DFT results

## HfO2 (Pca21), N on O's site next to N on O's site, charge -1, spin 1/2, on the O site with 3 Hf at a mean 2.10 Å and the O site with 4 Hf at a mean 2.18 Å, about C1 symmetry, nucleus: Hf with 2 N at 2.10 to 2.15 Å and 5 O at 2.12 to 2.21 Å, 2.1 Å from the atom with the most spin
r2SCAN on HSE06 geometries results
remark: this charge is never the stable one; the electron may be partly the host's own
integrated spin magnetization in the atom's Voronoi volume: -0.013 electrons